Calculated properties

Calculations on Ca5Si7 (space group P-62m) with r2SCAN meta-GGA yield a bulk modulus K of 62 GPa. With r2SCAN+rVV10, we obtain for BaTeF (space group C2/m) a bulk modulus K of 40 GPa.